Computed values

Formula	Symmetry	Case	Method	Remark	Result
the aqueous cleavage of the Si-Si bond of Si(OH)F-Si on an edge of a ten-atom cage cut from silicon and capped with H, as on a (100) face (a cluster model of silicon) by HF2⁻	-	3 further explicit waters, etchant at 1 mol/L, associative path	r2SCAN-D4/SMD//B3LYP-D4	this method missed its lab check; the change with temperature is unreliable	log10 of the pseudo-first-order Eyring rate constant per bond in s⁻¹ at 80 °C and 1 mol/L etchant 7.2
LuPtAs	P6_3/mmc, no. 194	cell and coordinates from the r²SCAN meta-GGA	r2SCAN + spin-orbit coupling + Boltzmann transport with a constant mean free path	the same calculation in r2SCAN missed its lab check; so anisotropic that a polycrystal's value can lie far from the mean	ordinary R_H at 295 K (H ∥ a, low-field limit, negative if electron-like) -5.55 ×10⁻¹⁰ m³/C; low-field ordinary Hall coefficient R_H at 295 K for B ∥ c 25.2 ×10⁻¹⁰ m³/C; directionally averaged low-field Hall coefficient R_0 at T = 295 K 4.69 ×10⁻¹⁰ m³/C
monoclinic HfO2	P21/c	N on O's site, charge 0, spin 1/2, on the O site with 3 Hf at a mean 2.08 Å, about C1 symmetry, nucleus: O with 3 Hf at 2.03 to 2.15 Å, 2.78 Å from the atom with the most spin	HSE06	this charge is never the stable one	p-projected spin magnetization within the atom's PAW sphere 0.027 electrons
amorphous SiO2 with an OH coverage of 4.1 nm⁻²	-	etch step (*O)3Si(OH) + HCl(g) → (*O)2SiCl(OH) + *OH (HCl breaking the Si-O back bond), site with one Si atom initially bonded to four O atoms (1.59, 1.61, 1.64, 1.65 Å), 1.45 nm² surface cell	rev-vdW-DF2//r2SCAN+rVV10	not checked against measurements; one patch of a glass that a learned potential made; one site of one small amorphous model; the surface is metastable, as it has a lower form	adsorption energy before reaction (negative if bound) -0.47 eV; reaction energy relative to the separated reactants 0.57 eV; reaction energy relative to the separated reactants, at the most favorable site found -0.66 eV
c-BN	-	native boron interstitial, charge +2, spin 1/2, about C3v symmetry, nucleus: N with 5 B at 1.48 to 1.71 Å, 1.48 Å from the atom with the most spin, mean of 3 alike	HSE06	this charge is never the stable one	smallest-magnitude principal value of the ¹⁴N hyperfine tensor 3.72 MHz; intermediate-magnitude principal value of the ¹⁴N hyperfine tensor 4.23 MHz; A(¹⁴N) principal value (largest in magnitude) 11.4 MHz; core polarisation term of the ¹⁴N isotropic HFCC -1.51 MHz
LuSi	Cmcm, no. 63	lattice parameters ordered b > a > c	RPBE + Boltzmann transport with electron-phonon scattering	the same calculation in r2SCAN missed its lab check on Hall coefficients for a constant mean free path; so anisotropic that a polycrystal's value can lie far from the mean	ordinary R_H at 295 K (H ∥ a, low-field limit, negative if electron-like) 0.614 ×10⁻¹⁰ m³/C; ordinary R_H (B ∥ b, B → 0, 295 K) 2.21 ×10⁻¹⁰ m³/C; low-field ordinary Hall coefficient R_H at 295 K for B ∥ c 7.00 ×10⁻¹⁰ m³/C; directionally averaged low-field Hall coefficient R_0 at T = 295 K 3.27 ×10⁻¹⁰ m³/C; Hall mobility μ_H limited by electron-phonon scattering (T = 295 K, from orientationally averaged quantities) 16 cm²/Vs
cyclo[CH2CH2CHCHCH] adsorbed on Mo(321)	-	-	rev-vdW-DF2	-	net Bader charge of the adsorbate -0.68 e; work-function difference between the surface with and without the adsorbate, one adsorbate per 1.11 nm² -0.45 eV; highest unscaled harmonic adsorbate frequency ω_max 3092 cm⁻¹
amorphous In-Zn oxide (In:Zn = 2:1)	-	O atom (bonded to 2 In and 1 Zn; 3.22 Å from the defect) at an O vacancy (charge +2; the missing O was bonded to 3 In and 1 Zn; nearest metals Zn at 1.9 Å, In at 2.1 Å, In at 2.4 Å, In at 2.9 Å and In at 3.3 Å)	r2SCAN	such values missed their lab check; a learned potential made the glass; includes a lasting rearrangement of the glass	¹⁷O QCC (C_Q) 1.79 MHz; η_Q 0.75
pristine (010) facet of Pnma NiSi (smallest lattice constant b)	-	C atom (in CH3; bonded to 3 H, and to Si of the surface; 1.9 Å above the adsorbate-free surface's top heavy atom) of reacted GaMe3 (split into CH3Ga (on Ni and Si) and 2 × CH3 (on Si)), areal coverage of 0.89 per square nanometer	r2SCAN+rVV10	the thin slab distorts; the surface is metastable, as it has a lower form; other products may be lower	C-H bond distance 1.09 angstrom; adsorbate–surface C–Si bond length 1.90 angstrom
β-Si3N4(0001), surface coverage 6.0 NH2 nm⁻² and 6.0 NH nm⁻²	-	reaction N-H* + SiH3(NiPr2) → N-SiH3* + HNiPr2 (first ligand exchange), 1.50 nm² slab cell	HSE06-D3(BJ)//r2SCAN+rVV10	not checked against measurements	adsorption energy before reaction (negative if bound) -0.61 eV; reaction energy from separated reactants to separated products -0.51 eV; energy of the adsorbed products relative to the separated reactants, before desorption -0.83 eV; desorption energy of the gaseous product 0.32 eV
reaction 2 NH* → NH2* + N* on Mo/N-terminated β-Mo2N(001)	-	-	RPBE//rev-vdW-DF2	a much lower path may exist	activation barrier from reactants adsorbed at infinite separation 1.99 eV
Si	-	palladium at a substitutional site, spin state with total moment 0 μB for defect charge +2 and 1 μB for defect charge +1	DD-r2SCAN	from an extrapolated curve; such barriers missed their lab check, and real ones can be far lower	classical e⁻ capture barrier (CCD curve crossing, q_initial = +2) 2.02 eV
the reaction SiF4* → SiF3* + F* on Si-terminated tetragonal MoSi2(112) precovered with 14.5 F per nm²	-	1.24 nm² cell	optB88-vdW//rev-vdW-DF2	the same calculation in rev-vdW-DF2 missed its lab check on clean surfaces' barriers; the surface itself rearranges; the layer rearranges into a higher form than its reference, and a lower one may exist; an adsorbed state may be short-lived; the layer has a lower arrangement that the search missed; counts from the reactant's rearranged layer; the top may be too high, as its layer is in a higher form than the reactant's; may include a further rebuilding of the surface; only an estimate, as no saddle converged	reverse activation energy relative to the separately adsorbed products 2.32 eV
EtSH adsorbed on hydroxylated hexagonal La2O3(0001), with 10.0 OH per nm²	-	adsorbed as the whole molecule, 0.83 per square nanometre	r2SCAN+rVV10	not checked against measurements; one of several forms of this termination; the surface is metastable, as it has a lower form; at best metastable, as a reacted form is lower in r2SCAN+rVV10	adsorption energy E_ads (negative = exothermic) -0.63 eV
H_i defect in amorphous In-Zn oxide, cation ratio In:Zn = 5:1	-	E_F = E_CBM, μ = ½E(H2)	HISS	a learned potential made the glass; not checked against measurements	standard deviation of the defect formation energy across sites (q = +1) 0.30 eV; formation energy standard deviation across sites (charge -1, -1 state restricted to the hydride) 0.39 eV
amorphous indium gallium zinc oxide (In:Ga:Zn = 4:2:3 in atomic ratio) with interstitial fluorine	-	net charge -1, threefold-coordinated fluoride, F–Zn distance 2.03 Å, F–In distances 2.16 and 2.30 Å	r2SCAN	a learned potential made the glass	harmonic wavenumber of the highest localised defect vibration (host immobilised) 439 cm⁻¹; QTAIM charge of that F atom -0.80 e
InGaZnO4	P2/m, no. 10	antisite zinc on the gallium sublattice complexed with nitrogen on the oxygen site, ordered rows of Ga and Zn, defect charge +3, C1 point symmetry	RPBE at r2SCAN's lattice	-	average N–O bond length over 2 bonds to the defect N 1.371 angstrom
chlorine-passivated (2×1) reconstruction of the silicon (001) surface, outside the reaction site	-	reaction GeH2(g) → GeH2* (addition to dangling bonds; the Ge atom bridges the two sites) at the two atoms of one dimer (bare Ge and bare Ge), 2.36 nm² slab cell	r2SCAN+rVV10	this method missed its lab check on barriers; no saddle was found	barrier height with respect to the start of the path 0.00 eV
monoclinic ZrO2	P2_1/c, no. 14	antimony on the zirconium site, charge 0, spin 1/2, about C1 symmetry, nucleus: Sb with 6 O at 2.01 to 2.30 Å, part of the defect and with the most spin	r2SCAN on HSE06 geometries	this charge is never the stable one	C_Q(¹²¹Sb) 128 MHz; Voronoi atomic spin population ρ 0.322 electrons
substitutional aluminum defect (Al_Zr) in a junction of orthorhombic Hf0.5Zr0.5O2 between two W(001) slabs	-	8.0 Å into the orthorhombic Hf0.5Zr0.5O2 from the electrode's terminating plane at interface 2, site bound to 7 O atoms, 7.5×10¹³/cm²	LAK	one site in one model; not checked against measurements	defect formation energy with E_F at the electrode's Fermi level, referenced to bulk fcc Al and hcp Zr 1.75 eV
gaseous CoCp(CO)(NH3)	-	name: ammine(carbonyl)(cyclopentadienyl)cobalt	PBE0-D3(BJ)//ωB97X-D3(BJ)	not checked against measurements	VDE of the anion (dissociated into weakly bound fragments) 1.50 eV
elementary step *NH → *H + *N on the Al-terminated (110) surface of Al3Ti	-	-	rev-vdW-DF2	this method missed its lab check	forward activation barrier from the adsorbed reactant 1.30 eV
β-Ga2O3	C2/m	interstitial H	HSE06 + a hydrogenic model with r2SCAN's band mass	a lower state may be missing; the host's gap may be too narrow	(1+/0) CTL above the VBM 4.19 eV; (1+/0) CTL below the CBM 0.03 eV
Nb2O5 with an amorphous structure	-	one H2 molecule, at one cell's limiting aperture, a ring window of 5 Nb and 5 O atoms, centered 2.12 Å from the closest atom of the undeformed glass, nearest contact H–O 2.22 Å	rev-vdW-DF2 on r2SCAN+rVV10 geometries	not checked against measurements; a learned potential made the glass	E_TS − E_gas for permeation (TS: highest point of the easiest path through the glass, gas: free-gas reference state) 0.57 eV; diffusion activation energy E_D (maximum along the most favourable pathway through the glass, measured from the most stable site) 0.68 eV
a single Ru adatom on Cu(111) with a quarter monolayer of O	-	-	RPBE	the same calculation in r2SCAN+rVV10 missed its lab check on metal adatoms; the adatom is metastable, as it's lower once it enters or rearranges the surface; the added element's arrangement is assumed	adsorption energy referenced to the isolated gas-phase atom (negative if bound) -3.459 eV
the gas-phase dissociative electron attachment e⁻ + NiClBr → NiBr⁻ + Cl	-	-	ωB97M-V//ωB97X-D3(BJ)	not checked against measurements; a ground state's spin is unsure	0 K thermochemical threshold energy 2.30 eV
tungstenite (WS2)	P6_3/mmc, no. 194	germanium on the sulfur site	DD-RSH-CAM	-	shortest Ge–W bond length, q = 0 2.55 angstrom; germanium displacement from the lattice site in the 0 charge state 0.29 angstrom; shortest Ge–W bond length, q = -1 2.53 angstrom; germanium displacement from the lattice site in the -1 charge state 0.21 angstrom; shortest Ge–W bond length, q = -2 2.60 angstrom; germanium displacement from the lattice site in the -2 charge state 0.31 angstrom
gaseous APTES⁺	-	doublet, cation of: (3-aminopropyl)triethoxysilane	ωB97X-D3(BJ)	-	bond length between C and N 1.418 angstrom; shortest N–H bond 1.018 angstrom; maximum N–H bond length 1.048 angstrom; bond length between C and H 1.102 angstrom; minimum bond length d_min(C–C) 1.517 angstrom; longest bond distance R(C–C) 1.575 angstrom
wurtzite AlN with 8.33% Lu on the cation sublattice	-	film orientation (0001), biaxial strain 0%, one Al44Lu4N48 SQS, switching path: uniform, via layered hexagonal	r2SCAN+rVV10	-	V_TS per cation 19.31 Å^3; lattice parameter ratio c/a of the transition-state structure 1.418; calculated E_g (at the transition state) 3.29 eV
reaction RuO2F2(g) + e⁻ → RuOF2⁺(g) + O(g) + 2e⁻	-	-	B2GP-PLYP-D3(BJ)//ωB97X-D3(BJ)	not checked against measurements; a ground state's spin is unsure	0 K thermochemical threshold energy 14.81 eV
β-Ga2O3 (C2/m) with F on 1.67% of the O sites (9.5×10²⁰ cm⁻³)	-	periodic array of neutral dopants, site beside 3 Ga (1 of them tetrahedral), at the undoped r2SCAN lattice, site symmetry m, no spin-orbit coupling	r2SCAN	the same calculation in HSE06 missed its lab check; another form is close in energy, and other methods may prefer it	m*_opt along a (rigid-band model of the undoped host at the same electron density) 0.436 m₀; Drude optical mass parallel to b for the undoped host bands rigidly filled with the same number of conduction electrons 0.424 m₀; rigid-band optical effective mass of the undoped host along c* at the same electron density 0.417 m₀
the gas-phase dissociative electron attachment e⁻ + Li(allyl) → Li⁻ + allyl	-	-	r2SCAN-D4//ωB97X-D3(BJ)	not checked against measurements	0 K thermochemical threshold energy 1.53 eV